Calculated properties

rutile SnO2 (P42/mnm), +3% biaxial strain in the (001) plane, other dimensions held / PBE (remark: doubtful) / ΔE vs. the undeformed cell 21.00 meV/atom
Bi2Sb4Se3Te6, two-dimensional crystal, strained +4% along both in-plane axes / PBE / nearest-neighbor distance averaged over all atoms 3.028 angstrom / thickness excluding van der Waals radii 6.958 angstrom / shortest Se–neighbor distance in the first coordination shell 3.073 angstrom / longest Se bond length in the first coordination shell 3.174 angstrom
hexagonal AlNbC2 (P-6m2) / PBEsol / V/N 12.2 Å³/atom
orthorhombic Sc4InN5 (Immm), (001) biaxial strain, ε = +1.5% / PBEsol / ΔE vs. the undeformed cell 6.877 meV/atom / ⟨σ∥⟩ (tension positive) 6.503 GPa
trigonal Sr3SnTi2O9 (P-3m1) / PBE / electron band mass 1.05 m_e
CdTe, uniaxial [111] strain of -0.5% / PBEsol / ΔE vs. the undeformed cell 0.161 meV/atom / uniaxial stress (tension positive) -0.251 GPa
trigonal BAlN2 (P3m1) / PBE / electron band mass 0.51 m_e
tetragonal Al3PAs2 (I-4m2) / LDA / length of lattice vector a 3.946 angstrom / length of lattice vector c 16.70 angstrom / density ρ 3.342 g/cm^3 / nearest-neighbor distance averaged over all atoms 2.406 angstrom / shortest Al–neighbor distance in the first coordination shell 2.378 angstrom / longest Al bond length in the first coordination shell 2.434 angstrom